Computed values

WSi3C4 (P3m1) was studied in PET-MAD-S 1.6 (machine-learned potential), where its lowest ω_opt(Γ) (< 0 if imaginary) equals 112.0 cm-1.